| Compound | System | Functional | Remark | Quadrupole coupling C_Q of ¹⁷O [MHz] |
|---|---|---|---|---|
| a-InGaZnO$_4$ | O atom (bonded to 2 In and 1 Ga; 2.86 Å from the defect) at an O vacancy holding two H (charge 0; as two H on metals; the missing O was bonded to 2 In and 1 Ga; nearest metals In at 2.0 Å, Ga at 2.0 Å, In at 2.9 Å, Ga at 3.6 Å and Ga at 3.9 Å) | LAK on r²SCAN geometries | such values missed their lab check; a learned potential made the glass; includes a lasting rearrangement of the glass | 4.69 |